Simulation summary

* In5YN6 (P31m): GFN1-xTB (tight binding) incompressibility 60 GPa
* ThPt2 (Fd-3m): GGA-PBEsol incompressibility 194 GPa
* AuZn3 (P-6m2): WC incompressibility 125 GPa
* CaCdAsBr (P-6m2), lattice fixed to that of CaCdAsCl: MACE-MPA-0 (machine-learned potential) incompressibility 57 GPa
* Mg2TiGeO6 (R3): rigid-ion Morse (force field) incompressibility 183 GPa
* MoRu2Al (Fm-3m): GGA-PBEsol incompressibility 266 GPa
* TiOsAs (P31m): MACE-MPA-0 (machine-learned potential) incompressibility 208 GPa
* TaRuN2 (P-3m1): GGA-PBE incompressibility 305 GPa
* Mn2IrNi (C2/m): SevenNet-0 (machine-learned potential) incompressibility 343 GPa
* ordered HgS0.8Se0.2 (Cm): Stillinger-Weber (force field) incompressibility 65 GPa
* In3GaSe3S (P3m1): PET-OMAD-S+D3(BJ) (machine-learned potential) incompressibility 36 GPa
* ZrTaHf2N4 (R-3m): PET-OMAD-S (machine-learned potential) incompressibility 258 GPa